Relaxed structures from a DFT study of vanadium on Zr's site in free-standing monolayer ZrNCl (β)

They can include metastable forms and reference structures, such as a clean host or a free molecule. Learned potentials proposed many of the starting structures, and made any amorphous part.

A slab (Cl54N54VZr53, charge +1), relaxed in r2SCAN+rVV10:
162
Lattice="16.2167 9.3627 0 -16.2167 9.3627 0 0 0 22" pbc="T T F"
Cl 0 2.109 7.836
Cl -14.391 8.309 7.836
Cl 14.391 8.309 7.836
Cl -3.614 2.086 7.89
Cl 3.613 2.087 7.89
Cl -9.002 5.198 7.933
Cl -5.395 5.195 7.939
Cl -1.803 5.189 7.93
Cl 1.802 5.189 7.93
Cl 5.395 5.195 7.939
Cl 9.002 5.198 7.933
Cl -10.822 8.33 7.93
Cl -7.208 8.322 7.939
Cl -3.603 8.323 7.939
Cl 0 8.332 7.933
Cl 3.603 8.323 7.939
Cl 7.208 8.322 7.939
Cl 10.822 8.33 7.93
Cl -9.021 11.438 7.939
Cl -5.406 11.445 7.939
Cl 5.406 11.445 7.939
Cl 9.02 11.438 7.939
Cl -1.801 11.456 7.939
Cl 1.801 11.456 7.939
Cl -3.593 14.571 7.93
Cl 0 14.554 7.89
Cl 3.592 14.571 7.93
Zr -1.839 1.062 9.593
Zr 1.839 1.062 9.592
Zr 0 16.602 9.593
Zr -7.197 4.155 9.733
Zr -3.597 4.162 9.736
Zr 0 4.163 9.696
Zr 3.597 4.162 9.736
Zr 7.197 4.155 9.733
Zr -12.612 7.282 9.697
Zr -9.002 7.277 9.727
Zr -5.4 7.281 9.737
Zr -1.801 7.292 9.727
Zr 1.801 7.292 9.727
Zr 5.4 7.281 9.737
Zr 9.001 7.277 9.727
Zr 12.611 7.282 9.697
Zr -10.815 10.397 9.736
Zr -7.212 10.399 9.737
Zr -3.605 10.409 9.737
Zr 0 10.416 9.733
Zr 3.605 10.409 9.737
Zr 7.211 10.4 9.737
Zr 10.814 10.397 9.736
Zr -5.415 13.52 9.727
Zr -1.806 13.53 9.736
Zr 1.805 13.53 9.736
Zr 5.414 13.521 9.727
N 0 0 9.955
N -5.386 3.11 10.188
N -1.795 3.073 10.17
N 1.794 3.072 10.17
N 5.386 3.11 10.188
N -10.816 6.245 10.171
N -7.2 6.235 10.188
N -3.595 6.234 10.19
N 0 6.237 10.171
N 3.595 6.233 10.19
N 7.2 6.235 10.188
N 10.815 6.245 10.171
N -12.66 9.381 10.17
N -9.021 9.36 10.19
N -5.406 9.363 10.194
N -1.8 9.373 10.188
N 1.799 9.373 10.188
N 5.405 9.363 10.194
N 9.021 9.36 10.19
N 12.659 9.381 10.17
N -7.218 12.481 10.188
N -3.601 12.496 10.19
N 0 12.507 10.188
N 3.6 12.496 10.19
N 7.217 12.481 10.188
N -1.763 15.636 10.17
N 1.763 15.636 10.17
V 0 0 11.752
N -1.586 0.916 11.828
N 1.585 0.916 11.829
N 0 4.166 11.849
N -12.609 7.281 11.849
N 12.609 7.281 11.849
N 0 16.895 11.828
N -7.183 4.147 11.897
N -3.557 4.137 11.896
N 3.556 4.137 11.896
N 7.182 4.147 11.897
N -9.003 7.271 11.889
N -5.394 7.276 11.901
N -1.795 7.294 11.889
N 1.795 7.294 11.889
N 5.394 7.276 11.901
N 9.002 7.271 11.889
N -10.856 10.375 11.896
N -7.219 10.397 11.901
N -3.604 10.417 11.901
N 0 10.433 11.897
N 3.604 10.417 11.901
N 7.218 10.397 11.901
N 10.856 10.375 11.895
N -5.419 13.524 11.889
N 5.419 13.524 11.889
N -1.805 13.578 11.895
N 1.804 13.577 11.895
Zr -1.739 3.092 12.35
Zr 1.738 3.092 12.35
Zr -10.799 6.235 12.342
Zr 10.798 6.235 12.342
Zr 0 6.257 12.342
Zr -12.67 9.323 12.35
Zr 12.67 9.323 12.35
Zr 0 12.52 12.35
Zr -1.808 15.674 12.35
Zr 1.808 15.674 12.35
Zr -5.375 3.104 12.35
Zr 5.375 3.104 12.35
Zr -7.194 6.232 12.354
Zr -3.587 6.234 12.355
Zr 3.587 6.234 12.355
Zr 7.194 6.232 12.354
Zr -9.025 9.353 12.355
Zr -5.406 9.363 12.359
Zr -1.8 9.38 12.354
Zr 1.8 9.38 12.354
Zr 5.405 9.363 12.359
Zr 9.024 9.353 12.355
Zr -7.223 12.478 12.354
Zr -3.605 12.503 12.354
Zr 3.605 12.503 12.355
Zr 7.222 12.478 12.354
Cl -3.502 2.023 14.096
Cl 3.501 2.022 14.096
Cl -8.998 5.195 14.143
Cl -5.375 5.178 14.144
Cl -1.786 5.203 14.125
Cl 1.785 5.203 14.125
Cl 5.374 5.177 14.144
Cl 8.997 5.195 14.143
Cl -10.819 8.308 14.125
Cl -7.21 8.313 14.147
Cl -3.594 8.326 14.147
Cl 0 8.336 14.143
Cl 3.594 8.325 14.147
Cl 7.21 8.313 14.147
Cl 10.818 8.308 14.125
Cl -9.046 11.429 14.144
Cl 9.046 11.429 14.144
Cl -5.413 11.451 14.147
Cl -1.796 11.483 14.144
Cl 1.796 11.483 14.144
Cl 5.412 11.451 14.147
Cl -3.613 14.579 14.125
Cl 3.612 14.578 14.125
Cl 0 14.683 14.096
Cl 0 2.239 14.164
Cl -14.278 8.244 14.164
Cl 14.279 8.244 14.164

A slab (Cl54N54VZr53, charge +1), relaxed in HSE06:
162
Lattice="16.2183 9.3637 0 -16.2183 9.3637 0 0 0 22" pbc="T T F"
Cl -0.001 2.105 7.845
Cl -14.396 8.311 7.845
Cl 14.395 8.312 7.845
Cl -3.612 2.086 7.898
Cl 3.612 2.085 7.898
Cl -9.002 5.197 7.941
Cl -5.394 5.194 7.948
Cl -1.802 5.187 7.939
Cl 1.801 5.186 7.939
Cl 5.394 5.194 7.949
Cl 9.001 5.197 7.941
Cl -10.826 8.331 7.94
Cl -7.209 8.322 7.948
Cl -3.603 8.323 7.948
Cl 0 8.333 7.941
Cl 3.602 8.323 7.948
Cl 7.209 8.322 7.948
Cl 10.826 8.331 7.939
Cl -9.024 11.438 7.949
Cl -5.407 11.446 7.948
Cl 5.406 11.446 7.948
Cl 9.023 11.438 7.948
Cl -1.801 11.459 7.948
Cl 1.801 11.459 7.948
Cl -3.591 14.575 7.939
Cl 0 14.557 7.898
Cl 3.591 14.574 7.939
Zr -1.843 1.064 9.598
Zr 1.843 1.064 9.598
Zr 0 16.599 9.598
Zr -7.196 4.155 9.739
Zr -3.597 4.163 9.743
Zr 0 4.165 9.701
Zr 3.597 4.162 9.744
Zr 7.196 4.155 9.739
Zr -12.612 7.282 9.701
Zr -9.001 7.276 9.732
Zr -5.4 7.281 9.743
Zr -1.801 7.294 9.732
Zr 1.801 7.294 9.732
Zr 5.4 7.281 9.743
Zr 9.001 7.276 9.732
Zr 12.612 7.282 9.701
Zr -10.815 10.398 9.744
Zr -7.213 10.4 9.743
Zr -3.606 10.41 9.743
Zr 0 10.418 9.739
Zr 3.606 10.41 9.743
Zr 7.212 10.4 9.743
Zr 10.815 10.398 9.743
Zr -5.417 13.521 9.732
Zr -1.806 13.531 9.743
Zr 1.806 13.531 9.743
Zr 5.416 13.521 9.732
N 0 0 9.951
N -5.385 3.109 10.188
N -1.796 3.072 10.169
N 1.795 3.071 10.17
N 5.384 3.109 10.188
N -10.815 6.244 10.168
N -7.199 6.235 10.186
N -3.595 6.234 10.188
N 0 6.239 10.168
N 3.595 6.234 10.189
N 7.199 6.235 10.186
N 10.815 6.244 10.168
N -12.661 9.383 10.17
N -9.023 9.36 10.189
N -5.406 9.364 10.192
N -1.8 9.376 10.186
N 1.8 9.376 10.186
N 5.406 9.364 10.192
N 9.022 9.36 10.188
N 12.661 9.383 10.169
N -7.22 12.481 10.186
N -3.602 12.498 10.188
N 0 12.51 10.188
N 3.601 12.497 10.188
N 7.22 12.481 10.186
N -1.762 15.637 10.169
N 1.762 15.637 10.169
V 0 0 11.722
N -1.575 0.91 11.815
N 1.575 0.91 11.817
N 0 4.169 11.836
N -12.608 7.279 11.836
N 12.608 7.28 11.836
N 0 16.909 11.816
N -7.182 4.147 11.886
N -3.557 4.138 11.886
N 3.556 4.138 11.887
N 7.181 4.146 11.886
N -9.002 7.27 11.877
N -5.394 7.277 11.891
N -1.795 7.297 11.877
N 1.795 7.297 11.877
N 5.394 7.277 11.891
N 9.002 7.27 11.878
N -10.857 10.375 11.887
N -7.22 10.397 11.891
N -3.605 10.418 11.891
N 0 10.435 11.886
N 3.605 10.418 11.89
N 7.219 10.397 11.89
N 10.857 10.374 11.886
N -5.422 13.525 11.878
N 5.422 13.525 11.877
N -1.805 13.579 11.886
N 1.805 13.579 11.886
Zr -5.375 3.103 12.332
Zr -1.736 3.096 12.334
Zr 1.736 3.096 12.334
Zr 5.374 3.103 12.333
Zr -10.797 6.234 12.322
Zr -7.194 6.232 12.336
Zr -3.587 6.236 12.337
Zr 3.586 6.236 12.337
Zr 7.193 6.232 12.336
Zr 10.797 6.234 12.322
Zr 0 6.26 12.322
Zr -12.67 9.319 12.334
Zr 12.67 9.32 12.334
Zr -9.025 9.352 12.337
Zr -5.406 9.364 12.341
Zr -1.8 9.382 12.336
Zr 1.8 9.382 12.336
Zr 5.406 9.364 12.341
Zr 9.025 9.352 12.337
Zr -7.225 12.478 12.336
Zr -3.607 12.504 12.337
Zr 0 12.521 12.332
Zr 3.607 12.504 12.337
Zr 7.224 12.478 12.336
Zr -1.813 15.677 12.334
Zr 1.813 15.677 12.334
Cl -3.494 2.019 14.072
Cl 3.493 2.017 14.073
Cl -8.997 5.194 14.121
Cl -5.374 5.177 14.124
Cl -1.786 5.208 14.102
Cl 1.786 5.208 14.102
Cl 5.373 5.176 14.124
Cl 8.996 5.194 14.121
Cl -10.815 8.307 14.102
Cl -7.21 8.313 14.126
Cl -3.594 8.328 14.126
Cl 0 8.339 14.121
Cl 3.594 8.327 14.126
Cl 7.21 8.313 14.126
Cl 10.815 8.306 14.102
Cl -9.049 11.429 14.124
Cl 9.049 11.429 14.123
Cl -5.415 11.451 14.126
Cl -1.796 11.486 14.123
Cl 1.796 11.486 14.123
Cl 5.414 11.451 14.126
Cl -3.617 14.577 14.102
Cl 3.618 14.577 14.102
Cl 0 14.693 14.072
Cl 0 2.275 14.155
Cl -14.248 8.227 14.155
Cl 14.249 8.227 14.155

A slab (Cl54N54VZr53, net moment 1 μB), relaxed in HSE06:
162
Lattice="16.2183 9.3637 0 -16.2183 9.3637 0 0 0 22" pbc="T T F"
Cl -3.616 2.096 7.898
Cl 0.006 2.104 7.864
Cl 3.603 2.08 7.915
Cl -9.003 5.2 7.93
Cl -5.404 5.207 7.932
Cl -1.801 5.214 7.92
Cl 1.806 5.189 7.935
Cl 5.396 5.19 7.945
Cl 8.999 5.196 7.936
Cl -14.393 8.318 7.864
Cl -10.821 8.333 7.935
Cl -7.215 8.329 7.939
Cl -3.609 8.33 7.935
Cl 0.002 8.331 7.93
Cl 3.605 8.315 7.939
Cl 7.205 8.315 7.938
Cl 10.808 8.322 7.921
Cl 14.402 8.316 7.863
Cl -9.025 11.442 7.945
Cl -5.415 11.446 7.938
Cl -1.806 11.449 7.931
Cl 1.807 11.444 7.932
Cl 5.409 11.437 7.935
Cl 9.012 11.439 7.931
Cl 0.007 14.548 7.898
Cl -3.608 14.564 7.921
Cl 3.614 14.562 7.921
Zr 1.792 1.035 9.649
Zr -1.814 1.054 9.651
Zr 3.589 4.149 9.748
Zr -7.2 4.158 9.731
Zr -3.598 4.164 9.728
Zr -0.002 4.164 9.708
Zr 7.197 4.155 9.743
Zr -12.613 7.28 9.708
Zr -9.007 7.28 9.734
Zr -5.404 7.285 9.738
Zr -1.802 7.292 9.728
Zr 1.801 7.287 9.734
Zr 5.401 7.275 9.743
Zr 9.008 7.278 9.732
Zr 12.618 7.285 9.7
Zr -10.83 10.398 9.748
Zr -7.217 10.404 9.743
Zr -3.607 10.412 9.737
Zr 0 10.413 9.732
Zr 3.607 10.405 9.738
Zr 7.213 10.397 9.737
Zr 10.819 10.4 9.728
Zr -5.412 13.526 9.732
Zr -1.802 13.534 9.728
Zr 1.807 13.53 9.728
Zr 5.414 13.521 9.728
Zr 0.006 16.631 9.651
N 16.21 9.359 10.04
N -1.796 3.116 10.149
N 12.637 9.372 10.147
N -1.783 15.622 10.147
N 1.8 15.615 10.149
N -5.396 3.117 10.171
N 1.79 3.075 10.179
N 5.387 3.111 10.191
N -10.81 6.24 10.168
N -7.204 6.24 10.179
N -3.6 6.243 10.177
N -0.001 6.245 10.168
N 3.597 6.229 10.188
N 7.203 6.235 10.185
N 10.816 6.245 10.167
N -12.66 9.376 10.179
N -9.025 9.364 10.188
N -5.41 9.368 10.185
N -1.803 9.374 10.177
N 1.802 9.369 10.179
N 5.407 9.358 10.185
N 9.019 9.359 10.178
N -7.217 12.485 10.185
N -3.603 12.495 10.178
N 0.001 12.496 10.171
N 3.606 12.489 10.177
N 7.216 12.479 10.177
N -1.674 0.985 11.806
N 0.001 4.169 11.849
N -12.607 7.281 11.849
N 12.625 7.289 11.843
N 0.016 16.787 11.807
V 0.028 0.015 11.949
N 1.619 0.935 11.857
N -3.579 4.146 11.874
N 3.563 4.139 11.892
N -7.194 4.154 11.879
N 7.188 4.15 11.89
N -9.007 7.275 11.881
N -5.399 7.281 11.886
N -1.8 7.294 11.875
N 1.797 7.29 11.881
N 5.398 7.275 11.891
N 9.01 7.275 11.879
N -10.852 10.38 11.892
N -7.219 10.401 11.891
N -3.605 10.417 11.885
N 0 10.421 11.879
N 3.606 10.411 11.886
N 7.219 10.397 11.885
N 10.846 10.39 11.872
N -5.413 13.53 11.879
N 5.417 13.522 11.875
N -1.797 13.562 11.872
N 1.801 13.556 11.874
Zr -5.383 3.109 12.319
Zr -1.76 3.08 12.314
Zr 1.739 3.094 12.335
Zr 5.378 3.105 12.336
Zr -7.2 6.236 12.329
Zr -3.592 6.233 12.326
Zr 3.589 6.232 12.335
Zr 7.203 6.236 12.334
Zr 10.82 6.247 12.319
Zr -0.005 6.25 12.321
Zr -12.669 9.323 12.335
Zr -9.027 9.356 12.335
Zr -5.406 9.366 12.333
Zr -1.802 9.377 12.327
Zr 1.8 9.375 12.329
Zr 5.408 9.362 12.333
Zr 9.033 9.358 12.326
Zr 12.685 9.353 12.306
Zr -7.216 12.484 12.334
Zr -3.598 12.507 12.326
Zr 0.001 12.512 12.319
Zr 3.602 12.5 12.326
Zr 7.219 12.479 12.327
Zr 5.411 15.598 12.321
Zr -1.777 15.673 12.306
Zr 1.788 15.663 12.314
Cl 3.519 2.031 14.094
Cl -3.546 2.051 14.087
Cl -0.012 2.209 14.136
Cl -5.388 5.188 14.123
Cl -1.798 5.212 14.107
Cl 1.786 5.206 14.116
Cl 5.382 5.183 14.131
Cl 9.005 5.199 14.126
Cl -10.816 8.308 14.116
Cl -7.21 8.317 14.129
Cl -3.599 8.329 14.125
Cl -0.003 8.335 14.124
Cl 3.598 8.325 14.129
Cl 7.213 8.317 14.128
Cl 10.831 8.317 14.106
Cl 14.394 8.31 14.081
Cl -9.039 11.434 14.131
Cl 5.413 11.446 14.125
Cl 9.036 11.435 14.122
Cl -5.41 11.453 14.128
Cl -1.798 11.472 14.122
Cl 1.799 11.467 14.123
Cl -3.599 14.586 14.106
Cl 0.002 14.632 14.087
Cl 3.615 14.565 14.107
Cl 7.217 14.558 14.124
Cl 1.907 17.613 14.137

A slab (Cl54N54VZr53, charge -1, net moment 2 μB), relaxed in r2SCAN+rVV10:
162
Lattice="16.2167 9.3627 0 -16.2167 9.3627 0 0 0 22" pbc="T T F"
Cl -3.615 2.087 7.883
Cl 0 2.098 7.867
Cl 3.615 2.087 7.883
Cl -9.001 5.197 7.892
Cl -5.406 5.206 7.893
Cl -1.806 5.219 7.883
Cl 1.805 5.219 7.883
Cl 5.406 5.206 7.893
Cl 9.001 5.197 7.892
Cl -14.401 8.315 7.867
Cl -10.795 8.317 7.883
Cl -7.203 8.322 7.896
Cl -3.606 8.327 7.896
Cl 0 8.333 7.892
Cl 3.605 8.327 7.896
Cl 7.202 8.322 7.896
Cl 10.795 8.318 7.884
Cl 14.4 8.315 7.867
Cl -9.005 11.442 7.893
Cl -5.409 11.44 7.896
Cl -1.806 11.441 7.893
Cl 1.805 11.441 7.893
Cl 5.408 11.44 7.896
Cl 9.005 11.442 7.893
Cl -3.617 14.554 7.884
Cl 0 14.552 7.883
Cl 3.616 14.554 7.883
Zr -1.785 1.031 9.692
Zr 1.785 1.031 9.692
Zr -7.203 4.159 9.706
Zr -3.596 4.156 9.701
Zr 0 4.163 9.688
Zr 3.595 4.156 9.701
Zr 7.202 4.159 9.706
Zr -12.612 7.282 9.688
Zr -9.008 7.281 9.704
Zr -5.402 7.281 9.709
Zr -1.801 7.285 9.704
Zr 1.801 7.285 9.704
Zr 5.402 7.281 9.709
Zr 9.008 7.281 9.704
Zr 12.611 7.282 9.688
Zr -10.82 10.399 9.701
Zr -7.211 10.401 9.709
Zr -3.604 10.408 9.709
Zr 0 10.409 9.706
Zr 3.604 10.408 9.709
Zr 7.211 10.401 9.709
Zr 10.82 10.399 9.702
Zr -5.408 13.524 9.704
Zr -1.802 13.534 9.701
Zr 1.801 13.534 9.701
Zr 5.408 13.524 9.704
Zr 0 16.665 9.692
N 0 0.001 10.108
N -1.795 3.126 10.135
N 1.795 3.126 10.135
N 5.403 3.12 10.15
N -10.805 6.238 10.149
N 10.804 6.238 10.149
N 0 6.25 10.149
N -12.613 9.355 10.135
N 12.613 9.355 10.135
N 0 12.487 10.15
N -1.809 15.609 10.135
N 1.809 15.609 10.135
N -5.404 3.12 10.15
N -7.204 6.241 10.157
N -3.601 6.241 10.155
N 3.601 6.241 10.155
N 7.204 6.241 10.157
N -9.012 9.361 10.155
N -5.406 9.363 10.16
N -1.803 9.367 10.157
N 1.802 9.367 10.157
N 5.405 9.363 10.16
N 9.011 9.361 10.155
N -7.211 12.482 10.157
N -3.605 12.487 10.155
N 3.604 12.487 10.155
N 7.21 12.482 10.157
N -1.768 1.021 11.831
N 1.767 1.021 11.831
N 0 16.685 11.831
N -7.204 4.159 11.872
N -3.596 4.152 11.865
N 0 4.164 11.854
N 3.595 4.152 11.865
N 7.203 4.159 11.872
N -12.611 7.281 11.854
N -9.008 7.281 11.871
N -5.402 7.28 11.875
N -1.801 7.284 11.871
N 1.801 7.284 11.871
N 5.401 7.28 11.875
N 9.008 7.281 11.871
N 12.611 7.281 11.854
N -10.824 10.401 11.865
N -7.212 10.401 11.875
N -3.604 10.408 11.875
N 0 10.408 11.872
N 3.603 10.408 11.875
N 7.211 10.401 11.875
N 10.823 10.401 11.865
N -5.408 13.524 11.871
N -1.798 13.536 11.865
N 1.798 13.536 11.865
N 5.407 13.524 11.871
V 0 0.001 12.217
Zr -5.392 3.113 12.317
Zr -1.777 3.078 12.303
Zr 1.776 3.078 12.303
Zr 5.391 3.113 12.317
Zr -10.82 6.247 12.32
Zr -7.206 6.24 12.324
Zr -3.596 6.229 12.322
Zr 0 6.232 12.319
Zr 3.595 6.229 12.322
Zr 7.206 6.24 12.324
Zr 10.82 6.247 12.32
Zr -12.664 9.363 12.303
Zr -9.025 9.363 12.322
Zr -5.406 9.363 12.326
Zr -1.801 9.365 12.324
Zr 1.801 9.366 12.324
Zr 5.405 9.363 12.325
Zr 9.025 9.363 12.322
Zr 12.663 9.363 12.303
Zr -7.21 12.484 12.324
Zr -3.596 12.498 12.322
Zr 0 12.5 12.317
Zr 3.596 12.498 12.322
Zr 7.21 12.484 12.324
Zr -1.777 15.649 12.303
Zr 1.777 15.649 12.303
Cl 0 2.043 14.065
Cl -3.589 2.073 14.116
Cl 3.589 2.073 14.116
Cl -9.007 5.2 14.132
Cl -5.4 5.197 14.132
Cl -1.796 5.199 14.125
Cl 1.796 5.199 14.125
Cl 5.4 5.197 14.132
Cl 9.006 5.2 14.132
Cl -14.448 8.342 14.065
Cl -10.817 8.319 14.125
Cl -7.208 8.321 14.133
Cl -3.602 8.323 14.133
Cl 0 8.326 14.132
Cl 3.602 8.323 14.133
Cl 7.208 8.321 14.133
Cl 10.816 8.319 14.126
Cl 14.447 8.342 14.066
Cl -9.016 11.441 14.132
Cl -5.407 11.445 14.133
Cl 5.407 11.445 14.133
Cl 9.016 11.441 14.132
Cl -1.801 11.451 14.132
Cl 1.8 11.451 14.132
Cl -3.605 14.571 14.126
Cl 0 14.582 14.117
Cl 3.604 14.572 14.126

A slab (Cl54N54VZr53, charge -1, net moment 2 μB), relaxed in HSE06:
162
Lattice="16.2183 9.3637 0 -16.2183 9.3637 0 0 0 22" pbc="T T F"
Cl -3.616 2.089 7.899
Cl 0 2.1 7.881
Cl 3.616 2.088 7.9
Cl -9.001 5.197 7.908
Cl -5.407 5.207 7.909
Cl -1.806 5.22 7.899
Cl 1.805 5.219 7.9
Cl 5.406 5.206 7.909
Cl 9.001 5.197 7.908
Cl -14.401 8.315 7.881
Cl -10.796 8.318 7.899
Cl -7.203 8.323 7.912
Cl -3.606 8.328 7.912
Cl 0 8.334 7.908
Cl 3.606 8.328 7.911
Cl 7.203 8.323 7.912
Cl 10.795 8.318 7.9
Cl 14.401 8.315 7.881
Cl -9.006 11.443 7.909
Cl -5.409 11.441 7.912
Cl -1.806 11.443 7.909
Cl 1.806 11.442 7.909
Cl 5.409 11.441 7.911
Cl 9.006 11.443 7.909
Cl -3.617 14.555 7.9
Cl 0 14.553 7.9
Cl 3.617 14.554 7.899
Zr -1.784 1.03 9.706
Zr 1.783 1.03 9.706
Zr -7.203 4.159 9.719
Zr -3.595 4.156 9.715
Zr 0 4.163 9.701
Zr 3.595 4.156 9.715
Zr 7.203 4.159 9.719
Zr -12.613 7.282 9.701
Zr -9.009 7.281 9.717
Zr -5.402 7.281 9.722
Zr -1.801 7.285 9.717
Zr 1.801 7.285 9.717
Zr 5.402 7.281 9.722
Zr 9.009 7.281 9.717
Zr 12.613 7.282 9.702
Zr -10.822 10.4 9.715
Zr -7.212 10.402 9.722
Zr -3.604 10.408 9.722
Zr 0 10.41 9.719
Zr 3.604 10.408 9.721
Zr 7.212 10.402 9.722
Zr 10.822 10.399 9.715
Zr -5.409 13.525 9.717
Zr -1.801 13.536 9.715
Zr 1.801 13.536 9.715
Zr 5.409 13.525 9.717
Zr 0 16.668 9.706
N -0.001 0.001 10.115
N -1.795 3.126 10.14
N 1.795 3.125 10.141
N -12.614 9.356 10.141
N 12.614 9.355 10.14
N -1.81 15.61 10.14
N 1.809 15.611 10.14
N -5.404 3.12 10.156
N 5.404 3.12 10.156
N -10.805 6.238 10.154
N -7.205 6.241 10.162
N -3.601 6.242 10.16
N 3.601 6.241 10.16
N 7.204 6.241 10.162
N 10.805 6.238 10.154
N 0 6.251 10.154
N -9.013 9.362 10.16
N -5.406 9.364 10.165
N -1.803 9.368 10.162
N 1.803 9.368 10.162
N 5.406 9.364 10.165
N 9.012 9.362 10.16
N -7.211 12.482 10.162
N -3.604 12.488 10.16
N 0 12.488 10.156
N 3.605 12.488 10.16
N 7.211 12.483 10.162
N -1.775 1.026 11.829
N 1.774 1.025 11.829
N -12.611 7.281 11.85
N 12.611 7.281 11.85
N 0 16.679 11.829
N -7.204 4.159 11.868
N -3.596 4.153 11.862
N 0 4.165 11.85
N 3.596 4.153 11.862
N 7.204 4.159 11.868
N -9.009 7.281 11.867
N -5.402 7.281 11.871
N -1.801 7.285 11.866
N 1.801 7.285 11.866
N 5.402 7.28 11.87
N 9.009 7.281 11.867
N -10.824 10.402 11.862
N -7.212 10.402 11.871
N -3.604 10.409 11.871
N 0 10.409 11.868
N 3.604 10.409 11.87
N 7.212 10.402 11.871
N 10.824 10.401 11.862
N -5.408 13.525 11.867
N -1.798 13.538 11.862
N 1.798 13.538 11.862
N 5.408 13.525 11.867
V 0 0.001 12.217
Zr -5.392 3.114 12.306
Zr -1.777 3.08 12.294
Zr 1.777 3.079 12.294
Zr 5.392 3.113 12.306
Zr -10.821 6.247 12.307
Zr -7.207 6.24 12.312
Zr -3.596 6.23 12.31
Zr 0 6.233 12.307
Zr 3.596 6.23 12.31
Zr 7.206 6.24 12.312
Zr 10.82 6.247 12.308
Zr -12.663 9.363 12.294
Zr -9.025 9.363 12.31
Zr -5.406 9.364 12.314
Zr -1.801 9.366 12.312
Zr 1.801 9.366 12.312
Zr 5.406 9.364 12.314
Zr 9.025 9.363 12.31
Zr 12.663 9.364 12.294
Zr -7.211 12.485 12.312
Zr -3.597 12.499 12.31
Zr 0 12.501 12.306
Zr 3.597 12.498 12.31
Zr 7.211 12.485 12.312
Zr -1.778 15.649 12.294
Zr 1.778 15.649 12.294
Cl -3.593 2.074 14.105
Cl -0.001 2.062 14.06
Cl 3.591 2.074 14.104
Cl -9.007 5.2 14.118
Cl -5.401 5.198 14.118
Cl -1.798 5.202 14.111
Cl 1.797 5.202 14.111
Cl 5.4 5.198 14.118
Cl 9.007 5.2 14.118
Cl -14.433 8.333 14.06
Cl -10.815 8.319 14.111
Cl -7.208 8.321 14.119
Cl -3.602 8.325 14.119
Cl 0 8.327 14.117
Cl 3.602 8.324 14.119
Cl 7.208 8.321 14.119
Cl 10.814 8.319 14.112
Cl 14.432 8.333 14.061
Cl -9.017 11.442 14.118
Cl -5.408 11.446 14.119
Cl 5.408 11.445 14.119
Cl 9.016 11.442 14.118
Cl -1.801 11.452 14.118
Cl 1.801 11.452 14.117
Cl -3.606 14.57 14.111
Cl 0.001 14.58 14.104
Cl 3.607 14.57 14.111
